First-principles data

Formula; System; Method; Remark; Energy of adsorption, negative when adsorption is favorable [eV]
AsCl3 adsorbed on α-cristobalite SiO2(101) with 4.9 single silanols per nm²; coverage 0.61 per nm², intact; r2SCAN+rVV10; this method missed its lab check; -0.56